First-principles data

We ran r2SCAN+rVV10 on the reaction C=C + HCl → C(Cl)-CH of one molecule with one C=C bond in amorphous hydrogenated carbon (a-C:H) containing 36 at.% hydrogen (C₉₆H₅₄ model) (at one 1.34 Å bond picked for a low transition state, with the attacked C bonded to 3 C, and the double bond's other C to 1 H and 2 C at angles of 110° and 126° to the bond, before the molecule comes) (remark: the glass is a bond-switching model) and found that its Bader charge on the attacked C atom is -0.16 e and its Bader charge on the other C of the double bond is 0.08 e.